DFT results

According to HSE06, BaZn2O3 (space group Immm) has a formation energy of -1.88 eV per atom.
At the r2SCAN level, LaAc4Pt4 (space group C2/m) shows a formation energy of -1.17 eV per atom.
According to r2SCAN, O5 Pa1 Ta1 (space group Pbcm) has a formation energy of -3.48 eV per atom.
Measurements on Mg1 O6 V2 (C2/m) find a formation enthalpy of -526.19 kcal/mol, or -2.5353 eV/atom (298 K). According to r²SCAN+U, Mg1 O6 V2 (space group P-1) has a formation energy of -2.53 eV per atom.
According to r²SCAN+rVV10, ordered BePbAs₀.₅P₁.₅ (space group C2) has a formation energy of -0.09 eV per atom.
At the r²SCAN+rVV10 level, Zr6MnBi2 (space group P-62m) shows a formation energy of -0.36 eV per atom.
At the r2SCAN level, hexagonal YGaO₃ (space group P6₃cm) shows a formation energy of -2.99 eV per atom.
At the r2SCAN level, Hf2ZrN4 (space group Cmcm) shows a formation energy of -1.86 eV per atom.
At the r2SCAN level, Al1 O5 Ti2 (space group C2/m) shows a formation energy of -3.25 eV per atom.
According to r²SCAN+rVV10, Bi1 Na1 Te2 (space group I4₁/amd) has a formation energy of -0.59 eV per atom.
At the r²SCAN+rVV10 level, As4 Ga4 Hg1 S1 (space group R3m) shows a formation energy of -0.41 eV per atom.
According to r2SCAN, AuTl3Bi (space group C2/m) has a formation energy of -0.02 eV per atom.
According to r2SCAN, HfTa3C4 (space group R-3m) has a formation energy of -0.81 eV per atom.
At the r2SCAN level, Al7C3N3 (space group P63mc) shows a formation energy of -0.76 eV per atom.
According to r2SCAN, Ag2 Se3 Si1 Te1 Zn1 (space group Cm) has a formation energy of -0.37 eV per atom.
At the r²SCAN+U+rVV10 level, K2TiHF7 (space group P21/m) shows a formation energy of -3.19 eV per atom.
According to r2SCAN, Cu1 La1 Mg1 (space group P-62m) has a formation energy of -0.16 eV per atom.
According to r²SCAN+rVV10, ordered MgSn₀.₅Ge₀.₅P₂ (space group I-4) has a formation energy of -0.39 eV per atom.
According to r2SCAN, K3 Nb1 O8 (space group I-42m) has a formation energy of -1.54 eV per atom.
In the lab, TaN (hexagonal) shows a formation enthalpy of -251 kJ/mol, or -1.3 eV/atom (298 K). According to r2SCAN, delta-TaN has a formation energy of -0.96 eV per atom.
At the r2SCAN level, Al2 C1 Nb3 (space group P4₁32) shows a formation energy of -0.56 eV per atom.
At the r2SCAN level, Hf8 N5 (space group P-4m2) shows a formation energy of -1.50 eV per atom.
At the r2SCAN level, Mo1 Re1 V2 (space group Fm-3m) shows a formation energy of -0.33 eV per atom.
According to HSE06, O5 Sb2 Si1 (space group Cmc2₁) has a formation energy of -1.82 eV per atom.
At the r2SCAN level, Cu2 Se1 Si1 Te2 (space group Cmc2₁) shows a formation energy of -0.16 eV per atom.
According to r2SCAN, Ba1 Pt1 Zn2 (space group Cmcm) has a formation energy of -0.60 eV per atom.
According to HSEsol, Cu2 Si1 Te3 (space group Cc) has a formation energy of -0.18 eV per atom.
At the r2SCAN level, Ag2 S4 Si1 Sr1 (space group I222) shows a formation energy of -1.02 eV per atom.
At the r²SCAN+U level, Cl1 Mo1 O5 P1 Rb1 (space group P4/nmm) shows a formation energy of -2.26 eV per atom.
According to rev-vdW-DF2, Br2 S1 Sc2 (space group R-3m) has a formation energy of -1.86 eV per atom.
According to r²SCAN+rVV10, Fe7 Hf2 (space group C2/m) has a formation energy of -0.15 eV per atom.
At the HSE06 level, Ba3Al3NbSi2O14 (space group P321) shows a formation energy of -3.12 eV per atom.